With RPBE on r2SCAN+rVV10 geometries, we obtain for one Ru adatom on free-standing monolayer 1H-MoS2 with one Mo replaced by Nb (remark: the same calculation in r2SCAN+rVV10 missed its lab check) an E_bind at the most favourable binding site, free-atom reference, positive when bound of 3.24 eV, a transition-state energy relative to the isolated atom, for passage through the sheet of 0.25 eV, an energy of the lowest-energy site referenced to the adatom on the pristine sheet of -0.98 eV and an E_TS for penetration vs. adatom on the pristine sheet of 2.51 eV.
With RPBE on rescaled r2SCAN geometries, we obtain for the F-S complex formed by replacing two Cu atoms with one F and one S in Cu (Fm-3m) (108-site supercell, pair separation 3.02 Å, lattice-site separation 3.57 Å, 4 common host neighbors) (remark: the same calculation in r2SCAN missed its lab check on indium's pairs in Cu and Ag) a binding energy of the complex (positive if association is favoured) of 0.244 eV.
With RPBE on rescaled r2SCAN geometries, we obtain for the Ti–C complex, with Ti substituting for Al and C sitting off-center in the Ni vacancy, in AlNi (Pm-3m) (CsCl-type, supercell with 108 lattice sites, 1.96 Å apart after relaxation, sites 2.48 Å apart in the perfect lattice, 3 host neighbours in common, C next to 1 Ni and 3 Al atoms) (remark: not checked against measurements; the lone C has another site of nearly the same energy; may include binding to the vacancy beside C) a binding energy of the complex (positive if association is favoured) of 0.832 eV.
Calculations on Ir adatom on free-standing single-layer 1H-MoS2 under 6% biaxial tensile strain, with one S vacancy in the top face and one in the bottom face as close as possible with HSE06+rVV10 on r2SCAN+rVV10 geometries (remark: the same calculation in r2SCAN+rVV10 missed its lab check) yield an E_bind at the most favourable binding site, free-atom reference, positive when bound of 8.51 eV and a transition-state energy relative to the isolated atom, for passage through the sheet of -8.20 eV.
Calculations on lone rhodium atom on a free-standing one-layer 1H-MoSe2 membrane with one missing Se atom in the top face with HSE06+rVV10 on r2SCAN+rVV10 geometries (remark: the same calculation in r2SCAN+rVV10 missed its lab check) yield an E_bind at the most favourable binding site, free-atom reference, positive when bound of 4.61 eV, a transition-state energy relative to the isolated atom, for passage through the sheet of -1.20 eV, an energy of the lowest-energy site referenced to the adatom on the pristine sheet of -2.18 eV and an E_TS for penetration vs. adatom on the pristine sheet of 1.22 eV.
With DFT-r2SCAN, we obtain for the complex formed by two interstitial hydrogen atoms in Al (Fm-3m) (supercell size: 108 sites) (remark: not checked against measurements) an E_b of the most stable configuration found (E_b > 0 for attraction) of 0.091 eV.
Calculations on single iridium atom on free-standing graphene with a triple vacancy with rev-vdW-DF2 on r2SCAN+rVV10 geometries (remark: the same calculation in r2SCAN+rVV10 missed its lab check) yield an E_bind at the most favourable binding site, free-atom reference, positive when bound of 9.73 eV and an energy of the lowest-energy site referenced to the adatom on the pristine sheet of -8.23 eV.
With HSE06+rVV10 on r2SCAN+rVV10 geometries, we obtain for lone aluminum atom on a free-standing one-layer 1H-MoTe2 membrane with one missing Te atom in the top face (remark: the same calculation in r2SCAN+rVV10 missed its lab check) an E_bind at the most favourable binding site, free-atom reference, positive when bound of 4.44 eV, a transition-state energy relative to the isolated atom, for passage through the sheet of -0.93 eV, an energy of the lowest-energy site referenced to the adatom on the pristine sheet of -2.69 eV and an E_TS for penetration vs. adatom on the pristine sheet of 0.82 eV.
With RPBE on rev-vdW-DF2 geometries, we obtain for lone chromium atom on a free-standing one-layer 1H-NbS2 membrane with one missing S atom in the top face (remark: the same calculation in r2SCAN+rVV10 missed its lab check) an E_bind at the most favourable binding site, free-atom reference, positive when bound of 2.91 eV, a transition-state energy relative to the isolated atom, for passage through the sheet of -0.96 eV, an energy of the lowest-energy site referenced to the adatom on the pristine sheet of 0.37 eV and an E_TS for penetration vs. adatom on the pristine sheet of 2.31 eV.
With RPBE on r2SCAN+rVV10 geometries, we obtain for one Pt atom on free-standing monolayer 1H-MoS2 with two S vacancies, one in each face and as close as they can be, at 6% biaxial tension (remark: the same calculation in r2SCAN+rVV10 missed its lab check) an E_bind at the most favourable binding site, free-atom reference, positive when bound of 5.29 eV and a transition-state energy relative to the isolated atom, for passage through the sheet of -5.35 eV.
Calculations on a single Pd atom on free-standing graphene with an O-doped divacancy (4 rim C atoms replaced by O) with r2SCAN+rVV10 (remark: this method missed its lab check) yield an E_bind at the most favourable binding site, free-atom reference, positive when bound of 1.72 eV, a transition-state energy relative to the isolated atom, for passage through the sheet of 0.55 eV, a lowest-energy-site energy with respect to bulk palladium of 2.72 eV, an E_f of the penetration transition state (μ_Pd = bulk Pd) of 4.98 eV, an energy of the lowest-energy site referenced to the adatom on the pristine sheet of -0.20 eV and an E_TS for penetration vs. adatom on the pristine sheet of 2.06 eV.
With RPBE on r2SCAN+rVV10 geometries, we obtain for one Cs atom on a free-standing 1H-MoS2 sheet missing one complete MoS_6 trigonal prism (remark: the same calculation in r2SCAN+rVV10 missed its lab check; the empty opening is metastable) an E_bind at the most favourable binding site, free-atom reference, positive when bound of 3.01 eV, a transition-state energy relative to the isolated atom, for passage through the sheet of -1.06 eV, an energy of the lowest-energy site referenced to the adatom on the pristine sheet of -1.62 eV and an E_TS for penetration vs. adatom on the pristine sheet of 0.32 eV.
Calculations on one Bi atom on free-standing monolayer 1H-MoS2 with a vacancy of one Mo and three of its S neighbours (cut from the upper face) with HSE06+rVV10 on r2SCAN+rVV10 geometries (remark: the same calculation in r2SCAN+rVV10 missed its lab check) yield an E_bind at the most favourable binding site, free-atom reference, positive when bound of 2.84 eV, a transition-state energy relative to the isolated atom, for passage through the sheet of -1.17 eV, an energy of the lowest-energy site referenced to the adatom on the pristine sheet of -2.47 eV and an E_TS for penetration vs. adatom on the pristine sheet of -0.80 eV.
Calculations on one Ru atom on a free-standing trigonal-prismatic (1H) WS2 monolayer missing two adjacent S atoms from its upper face with HSE06+rVV10 on r2SCAN+rVV10 geometries (remark: the same calculation in r2SCAN+rVV10 missed its lab check) yield an E_bind at the most favourable binding site, free-atom reference, positive when bound of 4.85 eV, a transition-state energy relative to the isolated atom, for passage through the sheet of -1.18 eV, an energy of the lowest-energy site referenced to the adatom on the pristine sheet of -2.62 eV and an E_TS for penetration vs. adatom on the pristine sheet of 1.04 eV.
Calculations on one Mo atom on a free-standing trigonal-prismatic (1H) WS2 monolayer missing two adjacent S atoms from its upper face with RPBE on r2SCAN+rVV10 geometries (remark: the same calculation in r2SCAN+rVV10 missed its lab check) yield an E_bind at the most favourable binding site, free-atom reference, positive when bound of 3.48 eV, a transition-state energy relative to the isolated atom, for passage through the sheet of 0.91 eV, an energy of the lowest-energy site referenced to the adatom on the pristine sheet of -3.17 eV and an E_TS for penetration vs. adatom on the pristine sheet of 1.22 eV.
With r2SCAN+rVV10, we obtain for one Au atom on free-standing monolayer 1T-ZrS2 with two S vacancies, one in each face and as close as they can be (remark: this method missed its lab check; the empty opening is metastable) an E_bind at the most favourable binding site, free-atom reference, positive when bound of 4.42 eV, a transition-state energy relative to the isolated atom, for passage through the sheet of -3.15 eV, a lowest-energy-site energy with respect to bulk gold of -0.60 eV, an E_f of the penetration transition state (μ_Au = bulk Au) of 0.67 eV, an energy of the lowest-energy site referenced to the adatom on the pristine sheet of -2.78 eV and an E_TS for penetration vs. adatom on the pristine sheet of -1.51 eV.
Calculations on one Au atom on free-standing monolayer 1H-MoS2 with one S vacancy in the top face, under 4% biaxial tensile strain with RPBE on r2SCAN+rVV10 geometries (remark: the same calculation in r2SCAN+rVV10 missed its lab check) yield an E_bind at the most favourable binding site, free-atom reference, positive when bound of 2.43 eV, a transition-state energy relative to the isolated atom, for passage through the sheet of 1.96 eV, an energy of the lowest-energy site referenced to the adatom on the pristine sheet of -2.05 eV and an E_TS for penetration vs. adatom on the pristine sheet of 2.34 eV.
Calculations on one Fe atom on free-standing monolayer 1H-WSe2 with one Se vacancy in the upper face with rev-vdW-DF2 on r2SCAN+rVV10 geometries (remark: the same calculation in r2SCAN+rVV10 missed its lab check) yield an E_bind at the most favourable binding site, free-atom reference, positive when bound of 3.69 eV, a transition-state energy relative to the isolated atom, for passage through the sheet of -0.92 eV, an energy of the lowest-energy site referenced to the adatom on the pristine sheet of -2.16 eV and an E_TS for penetration vs. adatom on the pristine sheet of 0.62 eV.
Calculations on single Rh adatom on suspended graphene with a 555-777 divacancy (3 pentagons, 3 heptagons) with r2SCAN+rVV10 (remark: this method missed its lab check) yield an E_bind at the most favourable binding site, free-atom reference, positive when bound of 2.84 eV, a transition-state energy relative to the isolated atom, for passage through the sheet of 0.50 eV, a lowest-energy-site energy with respect to bulk rhodium of 2.95 eV, an E_f of the penetration transition state (μ_Rh = bulk Rh) of 6.29 eV, an energy of the lowest-energy site referenced to the adatom on the pristine sheet of -1.45 eV and an E_TS for penetration vs. adatom on the pristine sheet of 1.89 eV.
Calculations on single Ti atom on free-standing monolayer 1H-MoS2 with a single Mo vacancy with rev-vdW-DF2 on r2SCAN+rVV10 geometries (remark: the same calculation in r2SCAN+rVV10 missed its lab check) yield an E_bind at the most favourable binding site, free-atom reference, positive when bound of 12.60 eV and an energy of the lowest-energy site referenced to the adatom on the pristine sheet of -9.88 eV.
Calculations on one Mg atom on a free-standing 1H-MoSe2 sheet missing one complete MoSe_6 trigonal prism with rev-vdW-DF2 on r2SCAN+rVV10 geometries (remark: the same calculation in r2SCAN+rVV10 missed its lab check; the empty opening is metastable) yield an E_bind at the most favourable binding site, free-atom reference, positive when bound of 3.59 eV and an energy of the lowest-energy site referenced to the adatom on the pristine sheet of -3.25 eV.
With rev-vdW-DF2 on r2SCAN+rVV10 geometries, we obtain for atomic oxygen (one atom) on a freestanding monolayer h-BN nanosheet with a single N-site vacancy (the relaxed defect's two sides differ, and one is called the upper) (remark: barely checked against measurements) a BE at the most stable site (vs. gas-phase atom, positive if bound) of 9.30 eV, an energy relative to ½ O2 (at its deepest site) of -6.24 eV and an energy relative to an adatom on the pristine sheet (at its deepest site) of -7.36 eV.
Calculations on Pt on free-standing graphene with a 21.8° tilt GB (5-7 defects) with rev-vdW-DF2 on r2SCAN+rVV10 geometries (remark: the same calculation in r2SCAN+rVV10 missed its lab check) yield an E_bind at the most favourable binding site, free-atom reference, positive when bound of 2.36 eV, a transition-state energy relative to the isolated atom, for passage through the sheet of 2.48 eV, an energy of the lowest-energy site referenced to the adatom on the pristine sheet of -0.50 eV and an E_TS for penetration vs. adatom on the pristine sheet of 4.34 eV.
Calculations on a single Sb atom on free-standing graphene with an N-doped divacancy (4 rim C atoms replaced by N) with RPBE on r2SCAN+rVV10 geometries (remark: the same calculation in r2SCAN+rVV10 missed its lab check) yield an E_bind at the most favourable binding site, free-atom reference, positive when bound of 2.60 eV, a transition-state energy relative to the isolated atom, for passage through the sheet of 0.70 eV, an energy of the lowest-energy site referenced to the adatom on the pristine sheet of -2.69 eV and an E_TS for penetration vs. adatom on the pristine sheet of 0.61 eV.